DFT results

orthorhombic intermetallic Mn2NiPdAl4 (Pmmm), +4.5% biaxial strain in the (001) plane by PBEsol => mean density of states in a window of roughly ±0.4 eV centred on EF 0.520 states/eV per atom, spin polarisation in the vicinity of the Fermi level -20.61 %, highest spin magnetic moment among all atomic sites 2.343 Bohr magnetons, E_strain 36.02 meV atom⁻¹, half-trace of the in-plane stress tensor (compression negative) 9.690 GPa
rhombohedral rhodium cobalt silicide Rh4CoSi2 (R-3m), spins 120° spiral by optB86b-vdW => highest spin magnetic moment among all atomic sites 1.618 Bohr magnetons
Pb4S3Te (C2/m) by HSE06 => calculated E_gap 0.99 eV
tetragonal lithium cadmium indium selenide LiCd2InSe4 (I-42m) by PBE0 => calculated Eg (direct) 2.702 eV
hexagonal nickel boride Ni2B3 (P63/mmc) by r²SCAN => ΔEf 0.04 eV/atom
rhombohedral magnesium zirconium titanium oxide Mg2ZrTiO6 (R3), +3% biaxial strain in the (11-20) plane, other dimensions held by rigid-ion Morse (force field) => E_strain 25.80 meV atom⁻¹, half-trace of the in-plane stress tensor (compression negative) 11.64 GPa
tetragonal intermetallic Gd3Co2Zn (P4/mmm) by PET-OMat-S (machine-learned potential) => Voigt–Reuss–Hill shear modulus 29.70 GPa, aggregate Young's modulus Y (VRH) 76.12 GPa, C11 104.6 GPa, C12 29.54 GPa, C13 40.18 GPa, C33 93.48 GPa
AgAlSiS4 (C2) by PET-OMAD-S (machine-learned potential) (remark: without LO-TO splitting) => highest Γ-point phonon frequency 595 cm-1